| Crystal | Symmetry | System | Method | Remark | Result |
|---|---|---|---|---|---|
| Bi2 Ge2 Se5 Te1 | Cm, monoclinic | - | MACE-MPA-0+D3(BJ) (machine-learned potential) | - | mean atomic volume 28.1 Å³ per atom |
| Hg2 Rb2 Sn1 Te4 | C2/m, monoclinic | - | PET-OMAD-S (machine-learned potential) | - | bulk modulus B 19 GPa |
| Rb2InH5 | I4mm | - | r2SCAN meta-GGA | - | CBM effective mass 0.71 mₑ |
| In1 N3 Sc2 | P-3m1, trigonal | at a pressure of 4 GPa | DFT (PBEsol) | without LO-TO splitting | top zone-centre optical mode 631 cm-1 |
| MgZnO2 | R3m | -1.5% uniaxial strain along [11-20] | r2SCAN meta-GGA | - | lattice parameter a 3.235 Å; length of lattice vector c 15.76 Å; density 4.293 g/cm^3; mean distance to the closest neighbouring atom 1.963 Å; d_min(Zn–first shell) 1.972 Å; maximum first-shell Zn–neighbour separation r_max 1.983 Å |
| Ga4AlSb4As | I-4m2 | - | HSE06 hybrid DFT | - | bulk modulus B 57 GPa |
| Pb2GeSi9 | P3m1 | - | DFT (PBEsol) | without LO-TO splitting | top zone-centre optical mode 462 cm-1 |
| Cu2 Pd2 Zn1 | I4/mmm, tetragonal | in the unit cell of Pd2Au2Zn | DFT-LDA | - | average DOS within approximately ±0.2 eV of the Fermi level 0.302 states/eV per atom |
| Cd1 Se1 Sn1 Te1 | R3m, rhombohedral | - | WC | - | calculated E_g^dir 0.895 eV |
| Pt4 S5 Se3 | Pm, monoclinic | - | rev-vdW-DF2 | - | ΔH_f -0.45 eV per atom |
| Ba1 Cu1 Sn1 | P6_3/mmc, hexagonal | - | HSEsol+SOC | - | calculated bandgap 0.00 eV |
| Al1 B1 N2 | Cm, monoclinic | - | r2SCAN+rVV10 | - | d_min(B–first shell) 1.496 Å; maximum first-shell B–neighbour separation r_max 1.509 Å |
| Ti2Ta2Mo | P-1 | - | r2SCAN meta-GGA | - | average DOS within approximately ±0.4 eV of the Fermi level 1.174 states/eV per atom |
| Al2 Mo1 Pt1 | P4/mmm, tetragonal | - | r2SCAN meta-GGA | - | mean atomic volume 14.6 Å³ per atom |
| In2Al2PSb3 | R3m | -2% biaxial strain in the (0001) plane | r2SCAN meta-GGA | - | lattice parameter a 4.288 Å; length of lattice vector c 43.62 Å; density 4.876 g/cm^3; mean distance to the closest neighbouring atom 2.603 Å; d_min(Al–first shell) 2.379 Å; maximum first-shell Al–neighbour separation r_max 2.654 Å |
| C4 Nb1 W3 | Cmm2, orthorhombic | - | PET-MAD-S 1.6 (machine-learned potential) | - | ΔH_f -0.27 eV per atom |
| C2 Hf1 Ta2 | Immm, orthorhombic | - | r2SCAN+D3(BJ) | - | average DOS within approximately ±0.4 eV of the Fermi level 0.293 states/eV per atom |
| TiPt2S3Se3 | P3m1 | - | TM | - | calculated E_g^dir 0.361 eV |
| Cu3 Mg2 Ni1 | R-3m, rhombohedral | in the unit cell of Mg2IrCu3 | LAK | - | average DOS within approximately ±0.2 eV of the Fermi level 0.317 states/eV per atom |
| Nb4 S3 Se5 | P3m1, trigonal | - | rev-vdW-DF2 | - | average DOS within approximately ±0.4 eV of the Fermi level 0.739 states/eV per atom |
| Al1 In7 N8 | P3m1, trigonal | - | r2SCAN meta-GGA | without LO-TO splitting | top zone-centre optical mode 761 cm-1 |
| Bi1 F4 Fr2 H2 Rb1 | I4/mmm, tetragonal | - | HSE06 hybrid DFT | - | ΔH_f -1.72 eV per atom |
| Ge2 Sb2 Sn1 Te6 | R3m, rhombohedral | - | DFT-LDA | doubtful: it includes the strain energy of another functional's geometry | ΔH_f -0.10 eV per atom |
| Ag1 B1 Cd2 O4 | I-42m, tetragonal | - | WC | - | mean atomic volume 12.4 Å³ per atom |